Simulation summary

[PW91] Al3B5As8 [Pm]: density of states within about 0.4 eV of the Fermi energy = 0.233 states/eV per atom
[GGA-PBE] Zn3SSeTe [P3m1] (remark: without LO-TO splitting): top zone-centre optical mode = 293 cm-1
[GGA-PBEsol] KMgBO3 [P63/mmc]: heat of formation = -2.45 eV per atom
[GGA-PBE] Ga3AlP2As2 [Pm], +0.8% biaxial strain in the (001) plane: maximum first-shell P–neighbour separation r_max = 2.424 Å, out-of-plane strain ε⊥ for the (001) orientation = -0.401 %
[GGA-PBE] Cd₃AlGaSnO₈ [Cm, No. 8], -1% biaxial strain in the (010) plane: a-axis length = 18.16 Å, unit-cell edge length b = 3.408 Å, lattice constant c = 5.904 Å, density ρ = 6.235 g/cc, average nearest-neighbor distance ⟨dNN⟩ = 2.016 Å, minimum distance from Al to its nearest neighbors = 1.872 Å
[MACE-MPA-0 (machine-learned potential)] BaPbZr2O6 [Pmm2], +4.5% shear strain between [001] and [100]: strain energy = 5.068 meV/atom, shear stress component = 2.391 GPa
[GGA-PBEsol] InScGaAlO₆ [R3, No. 146], +0.75% uniaxial strain along [0001]: computed Eg^dir = 3.036 eV
[PET-OMat-S (machine-learned potential)] Ag3Cu3Sn2 [Amm2], +1% biaxial strain in the (010) plane: strain energy = 1.064 meV/atom, average of the two in-plane principal stresses (tension taken as positive) = 1.005 GPa